Simulation summary

Within r²SCAN, Pt$_{3}$Sc$_{2}$Si$_{2}$ (Pbam) is found to have a plasma frequency of 1.87 eV, a root-mean-square Fermi velocity of 3.56 ×10⁵ m/s, a ρλ of 52.1 ×10⁻¹⁶ Ω m², a lowest plasma frequency ω$_{p}$ of 1.17 eV, a Drude plasma energy (maximum over directions) of 2.38 eV and a ρλ product along the best axis of 33.9 ×10⁻¹⁶ Ω m².

Within r²SCAN+rVV10, AuRb$_{2}$I$_{8}$ (C2/m) is found to have a gold 5d density of states at the Fermi energy per eV per gold atom of 0.026 and an iodine 5p density of states at the Fermi energy per eV per iodine atom of 0.19.

KHSiO$_{3}$ (Cmce) was studied in r²SCAN shifted to the HSE06 gap, where its direct optical absorption onset E$_{onset}$ at 1 μm⁻¹ equals 7.24 eV, its theoretical absorption threshold measured from the band-gap energy equals 0.61 eV, its direct optical absorption onset E$_{onset}$ at 10 μm⁻¹ equals 8.41 eV, its direct-transition absorption coefficient α(589 nm) equals 0.00 per μm and its ideal solar cell efficiency η (thickness L = 0.5 μm, direct absorption) equals 0.0 %.

Within r²SCAN+U+rVV10 shifted to the HSE06 gap, RbBiCoCl6 (C2) is found to have a direct optical absorption onset E$_{onset}$ at 1 μm⁻¹ of 4.09 eV, a theoretical absorption threshold measured from the band-gap energy of 0.00 eV, a direct optical absorption onset E$_{onset}$ at 10 μm⁻¹ of 5.40 eV, a direct-transition absorption coefficient α(589 nm) of 0.00 per μm and an ideal solar cell efficiency η (thickness L = 0.5 μm, direct absorption) of 0.0 %.

Within r²SCAN+rVV10, BiRb$_{3}$S$_{3}$ (P2$_{1}$3) is found to have an E$_{f}$ of -1.14 eV/atom.

MoNiAs2 (P63/mmc) was studied in r²SCAN, where its R(450 nm) equals 48 %, its R(550 nm) equals 52 %, its R(633 nm) equals 50 % and its R(650 nm) equals 50 %.

In$_{3}$AgPt$_{2}$La$_{3}$ (P$\bar{6}$2m) was studied in r²SCAN, where its interband part of Im ε(ω) at a photon energy of 3 eV equals 12 and its interband part of Im ε(ω) at a photon energy of 5 eV equals 6.6.

Zn$_{2}$RbSbH$_{2}$ (Cmcm) was studied in HSE06, where its theoretical minimum direct band gap equals 2.43 eV, its theoretical band gap including spin-orbit coupling equals 2.12 eV and its theoretical direct band gap with SOC equals 2.37 eV.

CsNiP3O9 (R3) was studied in r²SCAN+U, where its electron mass m* in the basal (ab) plane equals 30 m0 and its m$_{e}$* along c equals 24 m0.

Bi$_{2}$Zr$_{3}$HfP$_{2}$ (P3m1) was studied in r²SCAN, where its position of the reflectivity dip equals 480 nm and its minimum reflectance of the dip equals 45 %.

Within r²SCAN+rVV10, BiPtNi (P$\bar{3}$m1) is found to have an absorption cross section per particle volume (C$_{abs}$/V) for a small sphere immersed in water, 400 to 700 nm of 15 μm²/μm³ and an absorption cross section per particle volume (C$_{abs}$/V) for a small sphere immersed in water, 700 to 1350 nm of 4.0 μm²/μm³.

TiHfCBr$_{2}$ (P3m1) was studied in r²SCAN+rVV10, where its cell volume per atom equals 18.3 Å^3/atom.

Within r²SCAN+rVV10, Bi$_{3}$SnIn$_{2}$ (P2$_{1}$/m) is found to have a number of 5s electrons per indium atom in filled states of 1.3, a centre of gravity of the occupied In 5s states with respect to the Fermi energy of -5.00 eV, a number of 5p electrons per indium atom in filled states of 1.8, a number of 5s electrons per tin atom in filled states of 1.5, a centre of gravity of the occupied Sn 5s states with respect to the Fermi energy of -6.81 eV and a number of 5p electrons per tin atom in filled states of 2.4.

CoFe$_{4}$Cr (P4/mmm) was studied in r²SCAN, where its interband part of Im ε(ω) at a photon energy of 3 eV equals 25 and its interband part of Im ε(ω) at a photon energy of 5 eV equals 5.7.

Within r²SCAN+rVV10, CsRbPdSe2 (Imm2) is found to have a nearest-neighbour bond length d(Pd–Se) of 2.50 Å, a nearest-neighbour bond length d(Rb–Se) of 3.53 Å and a nearest-neighbour bond length d(Cs–Se) of 3.55 Å.

Within r²SCAN, SnTi$_{5}$Sb$_{2}$ (I4/mcm) is found to have a total m$_{s}$ (with SOC) of 0.68 μB per formula unit.